{"formula": "Sr2Fe3O3S2", "sg": "#55", "case": "neutral missing oxygen atom (VO) (6-fold site), 40-atom cell, from the pure elements", "xc": "DFT-PBEsol", "E_f [eV]": 4.00}
{"formula": "LaYAsSb", "sg": "#160", "case": "neutral antimony self-interstitial (Sb(i)), 28-atom cell", "xc": "DFT-r2SCAN", "DOS near EF (about ±0.4 eV) [states/eV per atom]": 0.226}
{"formula": "TaCo3(0001)", "sg": "#194", "case": "6.2 Å film", "xc": "PBEsol+DMFT", "maximum PM-phase persistent d-shell moment [μB]": 0.507, "max. instantaneous d moment [μB]": 1.506, "QP mass enhancement": 1.765}
{"formula": "iron disilicide(110)", "sg": "#225", "case": "3.8 Å film", "xc": "WC", "remark": "doubtful: it includes the strain energy of another functional's geometry", "γ_surf [J m⁻²]": 1.66}
{"formula": "V2TiMoS8", "sg": "#25", "case": "neutral missing sulfur atom (Va(S)) (next to 2 Ti and 1 V), 24-atom cell", "xc": "PBEsol+DMFT", "maximum PM-phase persistent d-shell moment [μB]": 0.479, "max. instantaneous d moment [μB]": 1.841}
{"formula": "KMnF2Cl2", "sg": "C2/m", "case": "neutral K vacancy, 24-atom cell", "xc": "BEEF-vdW", "remark": "not the ground state", "net spin magnetization integrated over the cell [μB]": 15, "highest spin moment of any atom [μB]": 3.514}
{"formula": "Ag3In2Sn2", "sg": "C2/m", "case": "(110) surface, 9.0 Å film", "xc": "OFR2", "vacuum work function [eV]": 4.21}
{"formula": "CuAg3Nb4O12", "sg": "P1", "xc": "DFT-PBEsol", "remark": "doubtful", "conduction-band effective mass [m0]": 1.01}
{"formula": "Sn3Ge2Si7", "sg": "#8", "xc": "MS-PBEl", "DOS near EF (about ±0.4 eV) [states/eV per atom]": 0.094}
{"formula": "SrRuSb2", "sg": "P4/nmm", "case": "(100) surface, 6.5 Å film", "xc": "r²SCAN+D3(BJ)-ATM", "remark": "doubtful", "DOS near EF (about ±0.2 eV) [states/eV per atom]": 0.576}
{"formula": "Al2MnWO8", "sg": "#65", "case": "cadmium atom occupying an aluminum lattice site (CdAl), 1 in 4", "xc": "DFT-HSE06", "computed largest energy gap near the Fermi level [eV]": 1.318, "computed highest occupied to lowest unoccupied eigenvalue gap [eV]": 0.000, "net spin magnetization integrated over the cell [μB]": 5, "highest spin moment of any atom [μB]": 2.958}
{"formula": "Sr2VN3", "sg": "C2/c", "case": "Ti substituting for V, 1 in 4", "xc": "DD-RSH-CAM", "computed highest occupied to lowest unoccupied eigenvalue gap [eV]": 0.000, "net spin magnetization integrated over the cell [μB]": 1, "highest spin moment of any atom [μB]": 0.258}